At the r2SCAN level, an O vacancy defect (Vac_O) in zircon-type ZrSiO4 (q = +2) shows a Bader charge of one Zr atom 2.3 Å from the defect center of 2.72 e, a Bader charge of one O atom 2.3 Å from the defect center of -1.50 e, a Bader charge of one Zr atom 2.4 Å from the defect center of 2.75 e, a Bader charge of one O atom 2.5 Å from the defect center of -1.52 e, a Bader charge of one Si atom 2.5 Å from the defect center of 3.16 e and an average Bader charge of 4 O atoms 2.7 Å from the defect center of -1.48 e.
At the ωB97X-D3(BJ) level, gaseous CH3Cl⁻ (doublet, in loosely held pieces, anion of: chloromethane) shows a net atomic charge of carbon in the Hirshfeld scheme of -0.18 e, a Hirshfeld (stockholder) charge of each H atom of 0.03 e, a net atomic charge of chlorine in the Hirshfeld scheme of -0.88 e, a Hirshfeld spin population on the C atom of 0.84, a per-atom H Hirshfeld spin population of 0.05 and a Hirshfeld spin population on the Cl atom of 0.00.
At the r²SCAN+rVV10//rev-vdW-DF2 level, the CH2CC adsorbate on Ru(10-11) (remark: the same calculation in rev-vdW-DF2 missed its lab check) shows a formation energy ΔEf with respect to gaseous CH4 and H2 of 2.65 eV.
At the rev-vdW-DF2//r²SCAN+rVV10 level, the removal of one surface atom as SiF2(g) on bare buckled-dimer Si(100), p(2×2) cell, following fluorine adsorption to 16.9 × 10¹⁴ cm⁻² (simulation cell with a 1.18 nm² cross-section parallel to the surface) (remark: not checked against measurements; a rebuilt layer, which a real surface needn't reach; an upper bound) shows a removal energy of the most easily removed site found, with surface species providing any ligands of 1.55 eV.
According to rev-vdW-DF2, AlH(N(CH3)3) on the Al/Ir termination of IrAl(110) (remark: a bond is so stretched that an adsorbate may be little more than its pieces) has a q_ads (Bader) of 1.51 e, a work function change upon adsorption at one adsorbate per 1.02 nm² of -2.49 eV and an ω_max of the adsorbate (harmonic) of 3040 cm^-1.
At the harmonic transition-state theory on r²SCAN+rVV10//rev-vdW-DF2 level, loss of a C atom from CH3C* to the Al-terminated Al3Ti(110) surface, leaving CH3* + C* (remark: the same calculation in rev-vdW-DF2 missed its lab check on barriers; a lower minimum than the products' lies just after the saddle) shows a log10(k_rev/s⁻¹) at 300 °C, per site at unit coverages of 2.3.
At the ωB97M(2)//PBE0-D3(BJ) level, the gas-phase reaction TiI4 + SiH4 → TiHI3 + SiH3I (remark: not checked against measurements; the saddle lies below the separated products) shows an enthalpy of activation, ΔH‡, at T = 298 K for a single step, with separated reactants as the zero of enthalpy of 121.3 kJ/mol.
At the PBEsol level, Ir2LaAs2 (space group P4/nmm) (r2SCAN-optimized geometry) shows a ρ₀λ product along a (constant mean free path approximation) of 16.9 ×10⁻¹⁶ Ω m², a ρλ along the c axis at constant λ of 27.6 ×10⁻¹⁶ Ω m² and a resistivity times electron mean free path (same λ for all states, from the directional mean of the conductivity) of 19.4 ×10⁻¹⁶ Ω m².